DFT results

Q: What does optB88-vdW//rev-vdW-DF2 give for CH<sub>3</sub>NHCH_ad → CH<sub>3</sub>NHC_ad + H_ad on δ-Ni<sub>2</sub>Si (100) (Ni-terminated, axes b < a < c) (remark: the same calculation in rev-vdW-DF2 missed its lab check)?
A: The activation barrier relative to the adsorbed reactant is 0.78 eV.